First-principles data

Mo(110) clean surface, reaction W(CO)5* → W(CO)4* + CO* (further dissociation; following W(CO)6 → W(CO)5* + CO*; the grafted W is bonded to four Mo of the surface), 1.12 nm² supercell by rev-vdW-DF2//r²SCAN+rVV10 (remark: not checked against measurements; the products lie above the transition state) -> activation barrier (from an intermediate) 0.45 eV, overall barrier (largest rise from any state to a later one) 0.49 eV
NH2/NH-terminated β-Si3N4(0001) (6.0 NH2 nm⁻², 6.0 NH nm⁻²), reaction N-H* + N-Hf(NH2)3* → (N)2Hf(NH2)2* + NH3 (condensation; following N-H* + HfCl4 → N-HfCl3* + HCl and then N-HfCl3* + NH3 → N-HfCl2(NH2)* + HCl and then N-HfCl2(NH2)* + NH3 → N-HfCl(NH2)2* + HCl and then N-HfCl(NH2)2* + NH3 → N-Hf(NH2)3* + HCl; the grafted Hf is bonded to one N and two NH2 of the surface), 1.50 nm² supercell by ωB97M-V//r²SCAN+rVV10 (remark: not checked against measurements) -> activation barrier 0.35 eV, reverse barrier (from the adsorbed products) 0.76 eV, overall barrier (largest rise from any state to a later one, desorption included) 0.37 eV
amorphous WO3 with 4.1 OH/nm² (model of the native oxide on W), reaction HfCp(OMe)3 → Hf(C5H5)(OMe)2* + OMe* (HfCp(OMe)3 = (cyclopentadienyl)trimethoxohafnium), surface cell area 1.46 nm² by optB88-vdW//r²SCAN+rVV10 (remark: r2SCAN+rVV10 missed its lab check on barriers; a lower path may exist; a structure isn't fully relaxed; one patch of a glass that a learned potential made; other bonds change too; the adsorbed molecule has a nearly broken bond) -> activation barrier (from the adsorbed state) 0.42 eV
GaN(000-1) with adsorbed H, reaction Al(CH3)3(g) + H* → Al(CH3)2* + CH4(g) (exchange with a surface group; the molecule's C atom bonds to the surface group's H atom, and the rest of the molecule stays on the surface) at a surface N atom, 0.75 ML H coverage, 1.05 nm² surface cell by HSE06-D3(BJ)//r²SCAN+rVV10 (remark: not checked against measurements) -> activation barrier (from the adsorbed state) 1.47 eV, transition-state energy (relative to the separated reactants) -1.03 eV, reverse barrier (from the adsorbed products) 1.02 eV
otherwise H-covered Si(001)-2×1, reaction Si2H6(g) → Si2H5* + H* (dissociative adsorption) at the two atoms of one dimer (bare Si and bare Si), 2.36 nm² cell by r²SCAN+rVV10 (remark: this method missed its lab check on barriers) -> activation barrier (from the adsorbed state) 0.14 eV, transition-state energy (relative to the separated reactants) -0.32 eV, reverse barrier 2.21 eV, overall barrier (largest rise from any state to a later one) 0.14 eV
fluorinated m-HfO2(-111) with 18.3 F/nm², ligand transfer F* + SOCl2 → Cl* + SOFCl, which hands Cl to a top Hf atom (originally bonded to 5 F and 3 O), 1.31 nm² supercell by ωB97M-V//r²SCAN+rVV10 (remark: r2SCAN+rVV10 missed its lab check on barriers; a higher saddle may lie on the way; other bonds change too; the barrier may be largely the molecule's release from another site; the starting site has a lower form; the surface is metastable, as it has a lower form) -> activation barrier (from the adsorbed state) 1.07 eV, transition-state energy (relative to the separated reactants) 0.22 eV, reverse barrier (from the adsorbed products) 0.13 eV, overall barrier (largest rise from any state to a later one, desorption included) 1.11 eV
bare W(110), reaction Zr(NMe2)4 → C8H23N4Zr* + H* (by C-H scission; Zr(NMe2)4 = tetrakis(dimethylamido)zirconium), 1.13 nm² cell by RPBE//r²SCAN+rVV10 (remark: r2SCAN+rVV10 missed its lab check on barriers) -> activation barrier (from the adsorbed state) 0.41 eV, transition-state energy (relative to the separated reactants) 0.09 eV
hydroxylated monoclinic ZrO2(-111), with 4.5 bridging OH per nm², carrying the product of O-H* + MoO2Cl2 → O-MoO2Cl* + HCl, reaction MoO2Cl* + H2 → (MoO2Cl·H2)* (with its H-H bond parted), surface cell area 1.33 nm² by optB88-vdW//r²SCAN+rVV10 (remark: not checked against measurements; the precursor's own reaction is doubtful) -> activation barrier (from the adsorbed state) 1.92 eV, transition-state energy (relative to the separated reactants) 1.74 eV
clean (100)-oriented TiN surface, reaction [CH3O]* + Ru(EtCp)2 → EtCp* + [CH3O]Ru(EtCp) (Ru(EtCp)2 = bis(ethylcyclopentadienyl)ruthenium) at a full inhibitor layer of trimethoxy(propyl)silane (bound by Si(nPr)(OMe)3 → SiC5H13O2* + CH3O*; 1.7 per nm²), surface cell area 1.78 nm² by rev-vdW-DF2//r²SCAN+rVV10 (remark: not checked against measurements; from a constrained structure, not a true saddle; its electronic state is in doubt) -> activation barrier (from the adsorbed state) 6.25 eV
clean GaP(001)-2×4 with mixed dimers, reaction AsH3(g) → AsH2* + H* (dissociative adsorption; AsH2 goes to the Ga atom and H to the P atom) at the two atoms of one dimer (bare Ga and bare P), 2.36 nm² cell by ωB97M-V//r²SCAN+rVV10 (remark: r2SCAN+rVV10 missed its lab check on barriers) -> activation barrier (from the adsorbed state) 1.10 eV, transition-state energy (relative to the separated reactants) 0.58 eV, reverse barrier 1.70 eV
H-terminated Ge(001)-(2×1) except at the reaction site, reaction SiHCl3(g) → SiCl3* + H* (dissociative adsorption) at the two atoms of one dimer (bare Ge and bare Ge), 2.56 nm² supercell by rev-vdW-DF2//r²SCAN+rVV10 (remark: r2SCAN+rVV10 missed its lab check on barriers) -> activation barrier (from the adsorbed state) 0.62 eV, transition-state energy (relative to the separated reactants) 0.25 eV, reverse barrier 1.76 eV, overall barrier (largest rise from any state to a later one) 0.62 eV
amorphous Si2N2O surface with 1.7 NH2/nm², 3.4 OH/nm² and 3.4 NH/nm², etch step (*N)(*O)2Si(NH2) + HF(g) + H2O(g) → (*N)(*O)2SiF + H2O(g) + NH3(g) (HF replacing NH2, with H2O as the proton's relay), fourfold-coordinated Si, initially 1.63/1.64 Å from its O neighbors and 1.71/1.72 Å from its N neighbors, 1.71 Å bond dissociates, 1.18 nm² simulation cell by r²SCAN+rVV10 (remark: this method missed its lab check on barriers; its edge-sharing tetrahedra may be unusually reactive; one patch of a glass that a learned potential made; one site of one small amorphous model; the surface is metastable, as it has a lower form) -> activation barrier (from the adsorbed state) 0.39 eV, transition-state energy (relative to the separated reactants) -1.07 eV, reverse barrier (from the adsorbed products) 1.10 eV, overall barrier (largest rise from any state to a later one, desorption included) 1.25 eV
amorphous Ta2O5 with 4.7 OH per nm², reaction Ru(chd)(CO)3 → Ru(chd)(CO)2* + CO (Ru(chd)(CO)3 = tricarbonyl(1,3-cyclohexadiene)ruthenium), 1.27 nm² cell by r²SCAN+rVV10 (remark: this method missed its lab check on barriers; a lower path may exist; one patch of a glass that a learned potential made; the slab has a lower form) -> activation barrier (from the adsorbed state) 1.62 eV, transition-state energy (relative to the separated reactants) 0.51 eV
methylated amorphous SiO2 (a model of SiOCH), with 2.8 Si-CH3 and 1.4 OH per nm², carrying the product of O-H* + MoOCl4 → O-MoOCl3* + HCl, reaction MoOCl3* + H2 → MoHCl3(OH)*, 1.45 nm² cell by HSE06-D3(BJ)//r²SCAN+rVV10 (remark: not checked against measurements; one patch of a glass that a learned potential made; the reference surface relaxed to a lower form; the slab may have a lower form) -> activation barrier (from the adsorbed state) 2.14 eV, transition-state energy (relative to the separated reactants) 2.05 eV, reaction energy (from the separated reactants to the adsorbed products, with the surface annealed) 0.50 eV
Si0.5Ge0.5(001)-2×1 with co-adsorbed H on surrounding sites, reaction Si2H6(g) → SiH3* + SiH3* (dissociative adsorption) at the two atoms of one dimer (bare Si and bare Si), 2.46 nm² supercell by RPBE//r²SCAN+rVV10 (remark: r2SCAN+rVV10 missed its lab check on barriers; one random arrangement of the alloy) -> activation barrier (from the adsorbed state) 0.52 eV, transition-state energy (relative to the separated reactants) 0.83 eV, reverse barrier 2.66 eV, overall barrier (largest rise from any state to a later one) 0.83 eV
hydrogen-covered Si(001)-(2×1) surface, apart from the reaction site, with one antimony atom directly underneath that site, reaction Ge2H6(g) → GeH3* + GeH3* (dissociative adsorption) at the two atoms of one dimer (bare Si and bare Si), 2.36 nm² supercell by RPBE//r²SCAN+rVV10 (remark: r2SCAN+rVV10 missed its lab check on barriers) -> activation barrier (from the adsorbed state) 0.60 eV, transition-state energy (relative to the separated reactants) 0.96 eV, reverse barrier 1.93 eV, overall barrier (largest rise from any state to a later one) 0.96 eV
fluorinated α-Al2O3(0001), with 15.3 bridging F per nm², etch step *AlF3 + HF(g) → *AlF3-F + H (on 1 O) (HF splitting its H-F bond), 1.37 nm² cell by HSE06-D3(BJ)//r²SCAN+rVV10 (remark: not checked against measurements; a lower path may exist; a surface atom is also pulled from its site) -> activation barrier (from the adsorbed state) 4.01 eV, transition-state energy (relative to the separated reactants) 3.87 eV
biaxially strained (+3.0%) clean Si(001)-(2×1), reaction N (adatom) + Si (top layer) → N (top layer) + Si (adatom) (an adatom's exchange into the top layer), 2.51 nm² supercell by rev-vdW-DF2//r²SCAN+rVV10 (remark: not checked against measurements; a bare dimer is flat rather than buckled in some state; its electronic state is in doubt; on this stretched face a flat dimer may be lower) -> activation barrier 1.11 eV, reverse barrier (from an intermediate) 0.72 eV
Cu(100) bearing 3.9 terrace Br per nm², etch step *CuBr + *Br → CuBr2(g) (the Cu is an adatom, and takes Br from the terrace), 1.01 nm² supercell by RPBE//r²SCAN+rVV10 (remark: not checked against measurements) -> activation barrier -0.03 eV, reverse barrier (from the adsorbed products) 0.20 eV
silicon-rich a-SiN:H ([H] = 13 at.%, cell composition Si52N56H16), reaction Si-Si + H2O → Si-OH + H-Si of one molecule with one Si-Si bond, for the bond with the lowest-energy transition state found by PBE0-D3(BJ) on r²SCAN+rVV10 geometries (remark: barely checked against measurements; the glass is a bond-switching model; probably about 0.2 eV too low, to judge by coupled cluster on molecules) -> activation barrier (from the molecule's lowest state beside the bond) 0.82 eV
F-doped silicon oxide (SiOF) with 7 at.% F (amorphous Si36F8O68 model), reaction Si-F + HBr → Si-Br + HF of one molecule with one Si-F bond, for the bond with the lowest-energy transition state found by r²SCAN+rVV10 (remark: barely checked against measurements; the glass is a bond-switching model; probably about 0.2 eV too low, to judge by coupled cluster on molecules) -> activation barrier (from the molecule's lowest state beside the bond) 1.81 eV
P-doped amorphous SiO2 (PSG) with eight Si atoms for every P atom (simulation cell Si32P4O74), reaction P-O + H2O → P-OH + H-O of one molecule with one P-O bond, for the bond with the lowest-energy transition state found by rev-vdW-DF2 on r²SCAN+rVV10 geometries (remark: barely checked against measurements; the glass is a bond-switching model; probably about 0.2 eV too low, to judge by coupled cluster on molecules; a higher saddle may lie on the way; the H passes by way of another atom) -> activation barrier (from the molecule's lowest state beside the bond) 1.12 eV
IrO2(110) at zero adsorbate coverage, etch step CH3F(g) → CH3 (on 1 O) + F (on 1 Ir) (CH3F breaking its C-F bond), 1.20 nm² supercell by r²SCAN+rVV10 (remark: not checked against measurements; a lower path may exist; a structure isn't fully relaxed) -> activation barrier (from the adsorbed state) 1.48 eV, transition-state energy (relative to the separated reactants) 0.34 eV, reverse barrier 2.83 eV
Nb(110) with 4.9 Cl per nm² on its terrace, etch step *NbOCl + *Cl → NbOCl2(g) (the Nb is an adatom, and takes Cl from the terrace), 1.23 nm² cell by RPBE//r²SCAN+rVV10 (remark: not checked against measurements; the saddle may be that of another motion) -> activation barrier 0.58 eV, reverse barrier (from the adsorbed products) 0.10 eV